Calculated properties

According to RPBE ΔSCF on r2SCAN+rVV10 geometries, a surface Ni atom (bonded to 6 Al and 3 Ni, and to S of the adsorbate; 0.2 Å below the adsorbate-free surface's top heavy atom) beside reacted SOCl2 (split into OS (on Al and Ni) and 2 × Cl (on Al and Ni)) on clean NiAl(110) (adsorbed at an areal density of 1.08/nm²) (remark: its lab check passed, but had no case like this; other products may be lower) has a core-level Ni 2p3/2 binding energy (from the Fermi level, calibrated to one measured line) of 852.93 eV and a core-level Ni 2p3/2 binding-energy shift (relative to the substrate's own line) of 0.06 eV. At the RPBE ΔSCF on r2SCAN+rVV10 geometries level, a surface Ni atom (bonded to 4 Si, and to 2 C of the adsorbate; 0.2 Å above the adsorbate-free surface's top heavy atom) beside intact adsorbed benzene on bare, unpassivated NiSi(010) (space group No. 62, Pnma setting, b shortest) (adsorbed at an areal density of 0.89/nm²) (remark: its lab check passed, but had no case like this; the thin slab distorts; the surface is metastable, as it has a lower form; its calibration, in a metal, may not carry over) shows a core-level Ni 2p3/2 binding energy (from the Fermi level, calibrated to one measured line) of 853.13 eV.